Computed values

When the neutral Sr vacancy (VSr) (14-fold site) in Sr$_{3}$Ag$_{2}$ in #148 (30-atom cell, Ag-rich growth conditions) is calculated with HSE06 (remark: doubtful: it includes the strain energy of another functional's geometry), the formation energy E$_{f}$ is 0.49 eV. When RhAuSn$_{2}$ in #164 is calculated with r2SCAN, the N(E) within ~0.2 eV of E$_{F}$ is 0.416 states/eV per atom and the Fermi velocity averaged over the Fermi surface is 8.671 10⁵ m/s. We ran PBEsol on a neutral Pd interstitial ($\mathrm{Pd_{i}}$) in Ba$_{6}$PdAu$_{2}$Ag in #146 (cell size N$_{atoms}$ = 30) and found that its N(E) within ~0.4 eV of E$_{F}$ is 0.657 states/eV per atom. When Zr$_{4}$IrGa(100) surface in #97 (13.2 Å thick layer) is calculated with HSE06, the calculated energy gap is 0.00 eV. When La$_{2}$O in #123 is calculated with PBEsol, the calculated energy gap is 0.00 eV. We ran HSE06 on the neutral Si vacancy (VSi) (site 2 of 3) in Ca$_{2}$CoPt$_{3}$Si$_{4}$ in #115 (cell size N$_{atoms}$ = 30) (remark: doubtful: the cells may be in different spin or electronic states, so their differences needn't come from the stated change) and found that its N(E) within ~0.4 eV of E$_{F}$ is 0.370 states/eV per atom, its spin polarization around the Fermi energy is 1.69 %, its total spin moment m$_{s}$ of the cell is 5.078 μB and its max. atomic spin moment m$_{s}$ is 1.802 μB. We ran mBEEF on Mg$_{3}$TiRh$_{4}$ in #166 (remark: doubtful: it includes the strain energy of another functional's geometry) and found that its formation energy is -0.77 eV atom⁻¹. We ran HISS on ZnAl$_{3}$ in #123 (remark: doubtful) and found that its Fermi velocity averaged over the Fermi surface is 12.17 10⁵ m/s. When Ca$_{3}$Ni$_{2}$Sn$_{4}$ in #12 is calculated with MACE-MPA-0 (machine-learned potential), the arithmetic mean of the Voigt and Reuss shear moduli is 19.87 GPa, the Young's modulus E in the Hill approximation is 52.03 GPa, the polycrystalline Poisson's ratio ν (Hill average) is 0.309, the polycrystalline longitudinal sound velocity is 3.639 km s⁻¹, the transverse acoustic velocity v$_{T}$ in polycrystalline form is 1.912 km s⁻¹ and the Debye temperature Θ$_{D}$ from the average sound velocity is 220.1 K. We ran HSE03 on In$_{4}$GaP$_{5}$(100) surface in #82 (9.1 Å thick layer) and found that its calculated minimum direct energy gap is 1.602 eV. Experimentally, bulk Ga0.2In0.8P (alloy, F-43m) has a band gap of 1.54 eV (single crystal, 300 K, direct, absorption). When the neutral N vacancy (VN) (site 2 of 3) in HfTi$_{5}$C$_{3}$N$_{3}$ in #99 (48-atom host supercell, chemical potentials taken from the elemental phases) is calculated with optB88-vdW (remark: doubtful: it includes the strain energy of another functional's geometry), the formation energy E$_{f}$ is 3.60 eV. When the neutral Al vacancy (VAl) (next to 4 Ag and 8 Al) in Ag$_{3}$Al$_{5}$ in #10 (cell size N$_{atoms}$ = 32) is calculated with PBEsol, the N(E) within ~0.4 eV of E$_{F}$ is 0.336 states/eV per atom.